We ran revTPSS on HfGeZrTiO₈ [P2] (remark: doubtful: it includes the strain energy of another functional's geometry) and found that its alloy formation enthalpy from the P2 parent compounds Hf₂ZrTiO₈ and Ge₂ZrTiO₈ is 8.251 meV per atom.
We ran GGA-PBE on ordered ScIn₀.₅Ga₀.₅O₃ [R3] and found that its lattice parameter a is 5.336 Å and its c-axis lattice parameter is 14.33 Å.
We ran GGA-PBEsol on a (110)-oriented double perovskite LiBa₂ReO₆ surface (slab thickness = 5.7 Å) and found that its surface energy σ is 0.6 J m-2.
We ran DFT-LDA on a two-dimensional (2D) nanosheet of alpha-SnO (3-layer) and found that its ionisation energy is 4.6 eV. When SnO (P4/nmm) is measured, the ionisation energy is 4.65 eV (film, p-type, measured in air, photoelectron spectroscopy in air).
We ran r2SCAN meta-GGA on a tantalum substitutional on ruthenium (TaRu) in pyrite-type RuSe₂ (site fraction 1/8) and found that its theoretical electronic gap between occupied and empty levels is 0.000 eV.
When PtNi₃GeSi₃ [Pm] is calculated with GGA-PBEsol, the DOS near E_F (about ±0.4 eV) is 0.305 states/eV per atom.
When a neutral antimony vacancy (VSb) in CoSb₃ [Im3̄] (supercell of 32 atoms, under antimony-rich conditions) is calculated with SCAN (remark: doubtful: it includes the strain energy of another functional's geometry), the formation energy E_f is 2.9 eV.
We ran GGA-PBE on the (010) surface of CoFe [P21/m] (8.0 Å film) and found that its DOS near E_F (about ±0.2 eV) is 0.944 states/eV per atom, its spin polarization near the Fermi level is -68.25 % and its largest local spin magnetic moment μ_spin is 2.811 Bohr magnetons.
When the (11-20) surface of Li4CdP2 [R-3m] (4.4 Å film) is calculated with PBE+D3(BJ), the theoretical band gap is 1.3 eV.
We ran rev-vdW-DF2 on an iodine substitutional on tellurium (ITe) (next to 3 Ge and 3 Sb) in GeSb₂Te₄ [R3m] (6.25% I-doped) and found that its lattice parameter a is 4.318 Å, its c-axis lattice parameter is 40.85 Å, its mean distance between the dopant and its 6 nearest neighbours is 3.242 Å and its relative variation of the volume per atom is 0.768 %.
When the (110) surface of ZrGeTe4 [Cmc21] (7.7 Å film) is calculated with PET-MAD-S 1.6+D3(BJ) (machine-learned potential), the surface energy σ is 0.8 J m-2.
We ran PET-MAD-S 1.6 (machine-learned potential) on the (0001) surface of trigonal Te [P3121] (6.0 Å film) and found that its surface energy σ is 0.3 J m-2.
We ran GGA-PBEsol on a sheet of CdI2-type FeBr2 [P-3m1] (3 layers) and found that its theoretical band gap is 0.0 eV.
We ran vdW-DF-C09 on a (010)-oriented orthorhombic LaTaO₄ surface (slab thickness = 22.5 Å) and found that its ionisation energy is 6.0 eV.
When a (010)-oriented ordered In₀.₂₅Ga₀.₅Al₀.₂₅P surface [Cm] (slab thickness = 5.9 Å) is calculated with PBE0@PBE, the electron affinity is 4.3 eV.
When a (010)-oriented RhSi surface [P2₁/c] (slab thickness = 9.2 Å) is calculated with GGA-PBE, the average nearest-neighbour interatomic distance is 2.389 Å, the slab thickness d between the centres of the outermost atoms is 7.510 Å and the shortest interatomic contact is 2.331 Å.